Simulation summary

1. methylated amorphous SiO2 (a model of SiOCH), with 2.8 Si-CH3 and 1.4 OH per nm², carrying the product of C-H* + RuO4 → C-(RuO4·H)*, reaction RuO2(OH)(μ-O)* + H2 → RuHO(OH)2(μ-O)*, 1.45 nm² cell: r2SCAN+rVV10 (remark: not checked against measurements; one patch of a glass that a learned potential made; the slab may have a lower form) transition-state energy relative to the adsorbed state 1.11 eV, apparent barrier (transition state vs. separated reactants) 1.03 eV, reaction energy from the separated reactants to the adsorbed products -0.86 eV
2. (111) surface of silicon with one Cl atop every top-layer Si atom, etch step (*Si)3SiCl + HF(g) → (*Si)2SiClF + *SiH (HF breaking the Si-Si back bond), cell area 1.15 nm²: HSE06-D3(BJ)//r2SCAN+rVV10 (remark: r2SCAN+rVV10 missed its lab check on barriers; a higher saddle may lie on the way; other bonds change too) intrinsic barrier from the adsorbed state 2.51 eV, energy of the transition state relative to the isolated reactants 2.38 eV, activation energy of the reverse reaction 1.98 eV
3. amorphous Si3N4 with 4.3 NH2 and 4.3 NH per nm², reaction MeSH → SMe* + H* (by S-H scission, opening one of the surface's Si-N bonds; MeSH = methanethiol), 1.16 nm² cell: ωB97M-V//r2SCAN+rVV10 (remark: r2SCAN+rVV10 missed its lab check on barriers; its edge-sharing tetrahedra may be unusually reactive; one patch of a glass that a learned potential made; the slab has a lower form) transition-state energy relative to the adsorbed state 0.83 eV, apparent barrier (transition state vs. separated reactants) 0.26 eV
4. Cl/Ge(001)-(2×1), Cl-covered everywhere but the reaction site, reaction BH3(g) → BH2* + H* (dissociative adsorption) at the two atoms of one dimer (bare Ge and bare Ge), surface supercell of 2.56 nm²: r2SCAN+rVV10 (remark: this method missed its lab check on barriers) forward reaction barrier from the adsorbed state 0.06 eV, apparent activation energy (TS relative to the separated reactants) -1.43 eV